Simulation summary

With SevenNet-0 (machine-learned potential), we obtain for NbWS4 (#10) (remark: doubtful: it includes the strain energy of another functional's geometry) a formation energy of -0.9 eV per atom.
Calculations on Mn2FeAl2B2 (#65) with SevenNet-0 (machine-learned potential) (remark: doubtful: it relaxed to a cell whose proportions differ from the given one's by over 8%) yield a formation energy of -0.5 eV per atom.
Calculations on LaNiAl (#12) ([010], [100] shear strain component = +3.38%) with SevenNet-l3i5 (machine-learned potential) yield an energy relative to the unstrained cell of 2.629 meV/atom and a shear stress of 1.183 GPa.
Calculations on L10 TiIr (-1.6% strain applied along the [001] axis) with r2SCAN (remark: doubtful) yield an energy relative to the unstrained cell of 2.902 meV/atom.
With MACE-MPA-0 (machine-learned potential), we obtain for VIrCoNi (Pmmm) a bulk modulus of 263 GPa.
With HSE06, we obtain for HgFeRh4Al2 (#123) a calculated band gap of 0.0 eV.
Calculations on LuF3 (#59) (using the LaF3 cell parameters) with PBEsol yield an electron effective mass of 0.48 electron masses.
Calculations on C16H11BrO (#14) (at p = 1 GPa) with HSE06+D3 yield a calculated band gap of 2.6 eV.
With PBEsol, we obtain for famatinite-type In3GaAs4 (I-42m) (+3% uniaxial strain along [001]) an energy relative to the unstrained cell of 4.060 meV/atom and a uniaxial stress, positive in tension of 1.693 GPa.
With AM05, we obtain for CoNiSi2 (#31) ([010], [001] shear strain component = +5.4%) a calculated band gap of 0.0 eV.
With rVV10, we obtain for PtV2S6 (C2/m) a volume of 18 Å³ per atom.
Calculations on Ta5Se4 (#87) with PBEsol yield an elastic constant C33 of 251.8 GPa, an elastic constant C44 of 84.36 GPa, a Poisson's ratio (Hill average) of 0.313, a longitudinal speed of sound in a polycrystal of 4.287 km/s, a transverse speed of sound in a polycrystal of 2.237 km/s and an elastic Debye temperature of 283.8 K.
With PBEsol, we obtain for TiAlBr6 (#148) a volume of 25 Å³ per atom.
Calculations on AgAl2Te4 (P-42m) with r2SCAN+D4 yield a formation energy of -0.4 eV per atom.
With PBEsol, we obtain for a two-dimensional crystal of GeSb2Te4 (uniaxial strain εxx = -2%, x ∥ shortest lattice vector) (remark: doubtful) an ionization energy of 4.9 eV.
With GW (G0W0@r2SCAN), we obtain for TiAs2O6F2 (#164) a calculated smallest direct gap of 4.814 eV.
With MEAM (force field), we obtain for VNi5 (#65) (+3% strain applied along the [001] axis) (remark: doubtful: it relaxed to a cell whose proportions differ from the given one's by over 8%) a volume of 12 Å³ per atom.
Calculations on Gd3TiO (P-4m2) with r2SCAN (remark: doubtful) yield a volume of 23 Å³ per atom.
With PBEsol, we obtain for Li2HCl (R-3m) (+3% biaxial strain in the (0001) plane) a hole mass (harmonic mean over directions) of 0.760 m_e, an energy relative to the unstrained cell of 4.797 meV/atom and a mean in-plane stress, positive in tension of 2.363 GPa.
With r2SCAN, we obtain for La2ScGaO6 (#12) a formation energy of -3.4 eV per atom.
Calculations on Mn2N (P63/mmc) with r2SCAN yield a calculated band gap of 0.0 eV.
With r2SCAN, we obtain for ordered Mg0.5Zn0.375Cd0.125Se (#5) (+1.5% strain applied along the [001] axis) a hole mass (harmonic mean over directions) of 0.451 m_e, an energy relative to the unstrained cell of 0.916 meV/atom and a uniaxial stress, positive in tension of 0.834 GPa.
With r2SCAN, we obtain for Mo2AuSe4 (#227) (remark: not the ground state) a density of states within about 0.4 eV of the Fermi level of 0.417 states/eV per atom, a spin polarisation near the Fermi level of 86.47 %, a shear modulus (Hill average) of 18.28 GPa, a Young's modulus (Hill average) of 51.09 GPa, an elastic constant C11 of 100.2 GPa and an elastic constant C12 of 74.92 GPa.
With r2SCAN-L, we obtain for UTl3 (Pm-3m) a magnetic moment of 0.0 μB per atom.
With HISS, we obtain for C22H14N2 (#14) (at p = 3 GPa) a calculated smallest direct gap of 2.830 eV.
With r2SCAN, we obtain for CdIn3Ir4Rh4Al4 (#215) a density of 12.02 g/cm³, a mean distance to the nearest neighbour of 2.687 Å, a lattice constant a of 6.224 Å and a mean distance from the In site to its 8 nearest neighbours of 2.691 Å.
Calculations on Ru2NiAl (#225) (biaxially strained by -1% in the (001) plane) with r2SCAN yield a density of states within about 0.2 eV of the Fermi level of 1.086 states/eV per atom, a mean Fermi velocity of 2.827 10⁵ m/s, an energy relative to the unstrained cell of 2.164 meV/atom and a mean in-plane stress, positive in tension of -2.522 GPa.
Calculations on Au2MgSiS3Se (#8) with r2SCANh yield a calculated band gap of 2.0 eV.
With OFR2, we obtain for YCrB4 (#65) a density of states within about 0.4 eV of the Fermi level of 0.212 states/eV per atom.
Calculations on Sn5C3Ge2 (#156) ([1-100], [11-20] shear strain component = +3.38%) with PET-OMAD-S (machine-learned potential) yield an energy relative to the unstrained cell of 2.396 meV/atom and a shear stress of 1.120 GPa.
With GW (G0W0@HSE06), we obtain for BiIn2FeO6 (#146) (remark: not the ground state) a calculated band gap of 3.4 eV.
Calculations on BaCo2Si (#194) (biaxially strained by -2.4% in the (0001) plane) with r2SCAN yield a magnetic moment of 0.8 μB per atom.